rev-vdW-DF2 gives the surface step ZrF$_2$* + H* → ZrF* + HF* on ZrSi$_2$(021) (Si termination, cell setting c < a < b) (remark: the saddle is only one stage's, and another may be higher; DFT didn't follow the whole path) a Zr-F bond length in the transition state (breaking bond) of 3.34 angstrom, a d(F–H) at the transition state for the incipient bond of 0.94 angstrom, a TS imaginary mode frequency with a frozen slab (absolute value) of 46 1/cm, a q$_{ads}$(TS), net Bader charge of 0.84 e and a ZPVE correction to the forward barrier height of 0.04 eV.